tetragonal ordered Mg<sub>0.5</sub>Zn<sub>0.5</sub>Se [P-4m2], Pb incorporated on the Zn sublattice, ordered alloy
functional: DD-RSH-CAM
minimum Pb–Se interatomic distance in charge state +2: 2.62 Å
Δr(Pb) from the lattice site, q = +2: 0.01 Å
minimum Pb–Se interatomic distance in charge state +1: 2.75 Å
Δr(Pb) from the lattice site, q = +1: 0.02 Å
minimum Pb–Se interatomic distance in charge state 0: 2.86 Å
Δr(Pb) from the lattice site, q = 0: 0.03 Å